Calculated properties

Compound	Symmetry	System	Theory	Result
ScPdCu2Ni2	Imm2	-	AM05	atomic volume 12.8 Å3/atom
Ru2Ir3Ag	P4/mmm	-	GGA-PBEsol	near-Fermi-level density of states (DOS, window half-width ≈ 0.2 eV) 0.815 states/eV per atom; Voigt–Reuss–Hill shear modulus 158.7 GPa; VRH-averaged elastic modulus E 403.0 GPa; elastic stiffness constant C11 617.0 GPa; elastic stiffness constant C12 110.5 GPa; elastic stiffness constant C13 194.8 GPa
Al4As3Sb	Pmm2	-	MS1	theoretical energy band gap 1.28 eV
monoclinic Na3AgBr3I	Cm, No. 8	-	r2SCAN+SOC	formation enthalpy -1.41 eV atom⁻¹
rhombohedral Hg7S5Se2	R3m, No. 160	-	PET-OMAD-S (machine-learned potential)	bulk modulus B_0 55 GPa
orthorhombic MgHg2Se2Te	Imm2, No. 44	-	GGA-PBEsol	bulk modulus B_0 46 GPa
tetragonal Cs2MoOF5	I4mm, No. 107	-	r²SCAN	theoretical energy band gap 1.69 eV
InGa4P3As2	R3m	+1% uniaxial strain along [11-20]	GGA-PBEsol	lowest zone-centre optic mode frequency (negative when imaginary) 42.20 cm⁻¹